Within DFT-PBEsol, ZnCd3Hg4Te8 (space group Cm) is found to have a volume of 33.7 Å3/atom. Within DFT-PBEsol, the (100) face of tetragonal NpAsS (space group #129) (5.7 Å thick layer) is found to have a net spin moment of 1.11 μ_B/atom. Within TM, neutral V_{Se} (site 2 of 2) in triclinic AgSe2O5 (space group #2) (supercell size: 32 atoms) is found to have a total magnetic moment per cell of 0.000 Bohr magnetons and a maximum local spin moment of 0.350 Bohr magnetons. Co_{Rh} in tetragonal Al5RhTi (space group #123) (1 in every 4 substituted) was studied in DFT-HSE06, where its N(E) within ~0.4 eV of E_F equals 0.285 states/eV per atom. Within DFT-HSE06, the (11-20) surface of HfTaCN (space group R-3m) (7.9 Å film) (remark: doubtful: it includes the strain energy of another functional's geometry) is found to have a surface energy per unit area of 3.22 J/m². Neutral V_{Se} in monoclinic TeSe2 (space group #5) (Te-rich limit, 24-atom supercell) was studied in r²SCAN+D3(BJ)-ATM, where its E_form equals 1.15 eV. Within DFT-PBEsol, the (100) face of tetragonal In3NSb2 (space group #119) (4.2 Å thick layer) is found to have a surface energy per unit area of 0.33 J/m². Within OFR2, Sr substituting for Y in YNi2Zn3 (space group P6/mmm) (1 in 6) (remark: doubtful: it includes the strain energy of another functional's geometry) is found to have an energy of substitution of 1.21 eV. Within N12, the (010) face of orthorhombic ordered Cs0.5Rb0.5PbBi (space group #44) (10.5 Å thick layer) is found to have an E_vac − E_VBM of 3.05 eV. Neutral V_{Zn} (site 5 of 7) in triclinic ordered Cd0.125Zn0.875S0.75Se0.25 (space group #1) (supercell size: 32 atoms) was studied in DFT-r2SCAN, where its mean radial displacement of the defect's first coordination shell (positive outward) equals -0.069 Å and its maximum host-atom displacement Δr_max equals 0.205 Å. Within PET-MAD-S 1.6 (machine-learned potential), Rb3KCl8 (space group P1) is found to have a formation enthalpy of -1.54 eV/atom. The (10-10) surface of RhAuSn2 (space group P-3m1) (10.8 Å film) was studied in DFT-HSE06, where its calculated VBM–CBM gap equals 0.00 eV.